Simulation summary

We ran r²SCAN + SOC on Co$_{2}$Ni$_{3}$Pt$_{3}$ in Immm and found that its Co orbital moment for magnetization along the a axis is 0.073 μB and its m$_{orb}$(Co) for M ∥ b is 0.074 μB. We ran r²SCAN + SOC on MnPt2Te6 in C2/m and found that its Mn orbital moment for magnetization along [−0.53 0 1] is 0.056 μB, its Pt orbital moment for magnetization along [−0.53 0 1] is 0.005 μB and its m$_{orb}$(Pt) for M ∥ b is -0.001 μB. When Y$_{3}$Co$_{4}$Al$_{4}$ in I$\bar{4}$3m is calculated with r²SCAN + SOC, the Co orbital moment for magnetization along [101] is 0.048 μB and the Co orbital moment for magnetization along [1 0 $\bar{1}$] is 0.048 μB. We ran r²SCAN + SOC on FePd3Al4 in P4/mmm and found that its orbital moment per Fe atom (M ∥ c) is 0.032 μB and its Fe orbital moment for magnetization along the a axis is 0.040 μB.